Calculated properties

compound & system & theory & remark & result \\
\hline
hydroxylated monoclinic HfO₂(1̄11) surface (2.3 terminal OH/nm², 2.3 bridging OH/nm²) & C atom (in C4H10Ga; bonded to 3 H and C; 2.0 Å above the adsorbate-free surface's top heavy atom) of the adsorbed product of the step O-H* + GaEt3 → O-GaEt2* + C2H6, surface coverage 0.76 nm⁻² & r2SCAN+rVV10 & the product may have lower forms & carbon–hydrogen bond length 1.09 Å; r(C-C) 1.53 Å \\
bare Pt(111) slab & C atom (bonded to H and 2 O) of intact adsorbed HCOOH, surface coverage 0.94 nm⁻² & r2SCAN+rVV10 & - & carbon–hydrogen bond length 1.09 Å; d_min(C–O) 1.23 Å; length of the longest carbon–oxygen bond 1.30 Å; perpendicular height above the outermost heavy atom of the adsorbate-free substrate 3.1 Å \\
beta-Ga₂O₃ (010) (clean surface) & C atom (in CH3; bonded to 3 H, and to Ga of the surface) of reacted AlMe2Cl (split into CH3AlCl (on Ga and O) and CH3 (on Ga)), surface coverage 0.73 nm⁻² & r2SCAN+rVV10 & the surface is metastable, as it has a lower form; other products may be lower & carbon–hydrogen bond length 1.09 Å; C–Ga(surf) bond length 1.94 Å; perpendicular height above the outermost heavy atom of the adsorbate-free substrate 1.8 Å \\
clean (100) surface of germanium with p(2×2) ordering of buckled dimers & C atom (bonded to H and 2 C, and to Ge of the surface) of intact adsorbed Pt(MeCp)Me3, surface coverage 0.78 nm⁻² & r2SCAN+rVV10 & partly dissociated, with a bond stretched by over 18%; at best metastable, as a reacted form is lower & carbon–hydrogen bond length 1.09 Å; r(C-C) 1.48 Å; C–Ge(surf) bond length 2.07 Å; perpendicular height above the outermost heavy atom of the adsorbate-free substrate 1.4 Å \\
Si0.5Ge0.5(100), with OH on each dimer's Si and H on its Ge, on alternate sides of the row & C atom (in C2H4; bonded to 2 H and C, and to Si of the surface) of reacted C2H4 (inserted into a surface Ge-Si bond), coverage 0.82 per nm² & r2SCAN+rVV10 & one random arrangement of the alloy; other products may be lower & carbon–hydrogen bond length 1.10 Å; r(C-C) 1.52 Å; C–Si(surf) bond length 1.89 Å; perpendicular height above the outermost heavy atom of the adsorbate-free substrate 0.1 Å \\
β-Si₃N₄ (0001) with surface densities of 6.0 nm⁻² for NH₂ and 6.0 nm⁻² for NH & C atom (in a molecule with no bond to the surface; bonded to 2 H, C and Si) of intact adsorbed Si(nPr)(OMe)3, surface coverage 0.67 nm⁻² & r2SCAN+rVV10 & - & carbon–hydrogen bond length 1.10 Å; r(C-C) 1.53 Å; carbon–silicon bond length 1.85 Å; perpendicular height above the outermost heavy atom of the adsorbate-free substrate 2.9 Å \\
bare w-ZnO(101̄0) & C atom (in C6H14N; bonded to H, N and 2 C; one of 2 alike) of the adsorbed product of the step SiH3* → SiH2* + H* (earlier: SiH3(NiPr2) dissociates at its bond to NiPr2), surface coverage 0.75 nm⁻² & r2SCAN+rVV10 & the product may have lower forms & carbon–hydrogen bond length 1.09 Å; carbon–nitrogen bond length 1.49 Å; r(C-C) 1.53 Å; perpendicular height above the outermost heavy atom of the adsorbate-free substrate 2.2 Å \\
low-cristobalite SiO₂ (101) facet terminated by single silanols at 4.9/nm² & C atom (in a molecule with no bond to the surface; bonded to 3 H and C; one of 2 alike) of intact adsorbed Et2S, surface coverage 0.61 nm⁻² & r2SCAN+rVV10 & - & carbon–hydrogen bond length 1.09 Å; r(C-C) 1.52 Å; perpendicular height above the outermost heavy atom of the adsorbate-free substrate 2.0 Å \\
bare Mo(110) & C atom (bonded to H and 2 C, and to 3 Mo of the surface) of intact adsorbed MgCp2, coverage 0.89 per nm² & r2SCAN+rVV10 & partly dissociated, with a bond stretched by over 18% & carbon–hydrogen bond length 1.16 Å; shortest C–C bond length 1.47 Å; maximum C–C bond length 1.48 Å; shortest adsorbate–surface C–Mo distance 2.35 Å; longest adsorbate–surface C–Mo bond 2.60 Å; perpendicular height above the outermost heavy atom of the adsorbate-free substrate 1.9 Å \\
O(2×2)/Ru(0001) surface with hcp-site O at 1/4 ML coverage & C atom (in CH3Zn; bonded to 3 H and Zn) of reacted ZnMe2 (split into CH3Zn (on Ru) and CH3 (on Ru)), surface coverage 0.99 nm⁻² & r2SCAN+rVV10 & other products may be lower & carbon–hydrogen bond length 1.09 Å; carbon–zinc bond length 1.93 Å; perpendicular height above the outermost heavy atom of the adsorbate-free substrate 3.0 Å \\
amorphous InGaZnO₄ surface with OH at an areal density of 6.9 nm⁻² & C atom (bonded to H and 2 C; C-C 1.38 to 1.45 Å) of intact adsorbed Pt(MeCp)Me3, surface coverage 0.86 nm⁻² & r2SCAN+rVV10 & one small patch, and a learned potential made the glass; the surface is metastable, as it has a lower form; partly dissociated, with a bond stretched by over 18%; a bond of the surface opens & carbon–hydrogen bond length 1.09 Å; perpendicular height above the outermost heavy atom of the adsorbate-free substrate 1.1 Å \\
unpassivated Si(111) surface in the 2×2 adatom–rest-atom structure & C atom (bonded to H and 2 C; one of 2 alike) of intact adsorbed pyridine, surface coverage 0.65 nm⁻² & r2SCAN+rVV10 & the real surface's full reconstruction is left out & carbon–hydrogen bond length 1.08 Å; shortest C–C bond length 1.34 Å; maximum C–C bond length 1.49 Å; perpendicular height above the outermost heavy atom of the adsorbate-free substrate 1.9 Å \\
clean amorphous Al₂O₃ & C atom (in C4H12NSi; bonded to 3 H and Si; one of 2 alike) of reacted SiMe3(NMe2) (split into C4H12NSi (on Al and O) and CH3 (on Al)), surface coverage 0.90 nm⁻² & r2SCAN+rVV10 & one small patch, and a learned potential made the glass; other products may be lower & carbon–hydrogen bond length 1.09 Å; carbon–silicon bond length 1.85 Å; perpendicular height above the outermost heavy atom of the adsorbate-free substrate 1.5 Å \\
bare TiO₂ anatase (101) surface & C atom (bonded to 3 H and C) of intact adsorbed BuSH, surface coverage 0.86 nm⁻² & r2SCAN+rVV10 & - & carbon–hydrogen bond length 1.09 Å; r(C-C) 1.52 Å; perpendicular height above the outermost heavy atom of the adsorbate-free substrate 2.9 Å \\
clean In₀.₅Ga₀.₅As(110) surface & C atom (bonded to 2 H, C and S) of intact adsorbed EtSH, surface coverage 0.69 nm⁻² & r2SCAN+rVV10 & the alloy is an ordered stand-in & carbon–hydrogen bond length 1.09 Å; r(C-C) 1.51 Å; carbon–sulfur bond length 1.83 Å; perpendicular height above the outermost heavy atom of the adsorbate-free substrate 2.2 Å \\
bare Co(0001) & C atom (bonded to H and 2 C; one of 5 alike) of intact adsorbed MgCp2, coverage 1.19 per nm² & r2SCAN+rVV10 & partly dissociated, with a bond stretched by over 18%; at best metastable, as a reacted form is lower & carbon–hydrogen bond length 1.08 Å; shortest C–C bond length 1.40 Å; maximum C–C bond length 1.42 Å; perpendicular height above the outermost heavy atom of the adsorbate-free substrate 3.4 Å \\